First-principles data

interstitial O near the interface of amorphous Al2O3 on amorphous SiO2, 3.4 Å into the amorphous Al2O3 from interface 1, bonded to 1 O + 1 Si at charge +1, bonded to 2 Si at charge -2 by TASK (remark: one site in one model; the defect moves or rebonds away from this site; its depth differs with its charge; the same calculation in HSE06 missed its lab check) → +1/0 trap level above the valence band edge of amorphous Al2O3 0.28 eV
N-on-O substitutional defect near the amorphous Al2O3/amorphous InGaZnO4 heterointerface, site in the amorphous InGaZnO4 film, 1.8 Å off interface 2, bonds to 2 indium and 2 zinc by HSE06 (remark: one site in one model; a metastable level; this method missed its lab check) → 0/-1 trap level above the valence band edge of amorphous Al2O3 1.49 eV, (0/-1) charge transition level below the CBM of amorphous Al2O3 3.94 eV
N_O near the Al2O3/Al0.25Ga0.75N(0001) interface, interface 2 between Al0.25Ga0.75N (N face, (000-1)) and amorphous Al2O3, 4.5 Å into the Al2O3, 3 Al nearest neighbours by HSE06 (remark: one site in one model; this method missed its lab check) → 0/-1 trap level above the valence band edge of amorphous Al2O3 2.55 eV, (0/-1) charge transition level below the CBM of amorphous Al2O3 2.88 eV